Cu4Te2SeF [I-42m] by r2SCAN → volume 20.3 Å³ per atom
monoclinic PtHf15Ge16 [Cm] by r2SCAN → bulk modulus 127 GPa